First-principles data

Sn5Ge4Si (Cm) by HSE06 (remark: doubtful: it includes the strain energy of another functional's geometry) => formation energy 0.05 eV per atom
La3NiIn3Ge2 (P-62m) by r²SCAN => formation energy -0.74 eV per atom
Ni5SnSe2 (I4/mmm) by LDA => formation energy -0.31 eV per atom
Ta4SiSe8 (F-43m) by r2SCAN+SOC => formation energy -0.75 eV per atom
Cs3K3TeS2Se3 (R3) by r²SCAN => formation energy -1.10 eV per atom
Sr2Ru3O8 (C2/m) by HSE06 (remark: doubtful: it includes the strain energy of another functional's geometry) => formation energy -1.68 eV per atom
K2PdCd2Cl8 (C2/m) by rev-vdW-DF2 (remark: doubtful: it includes the strain energy of another functional's geometry) => formation energy -1.39 eV per atom
Hf2TiAl3 (P6_3/mmc) by MACE-MPA-0 (machine-learned potential) => formation energy -0.40 eV per atom
Ca3Tl4Al2 (C2/m) by BEEF-vdW (remark: doubtful: it includes the strain energy of another functional's geometry) => formation energy -0.15 eV per atom
HfTi2Pt2NiAl3 (Amm2) by BLYP => formation energy -0.87 eV per atom
Hf3Ti3Ni4Zn2 (I4/mmm) by GAM (remark: doubtful: it includes the strain energy of another functional's geometry) => formation energy -0.19 eV per atom
Ni2PtF8 (C2/m) by GAM (remark: not the ground state; doubtful: it includes the strain energy of another functional's geometry) => formation energy -1.53 eV per atom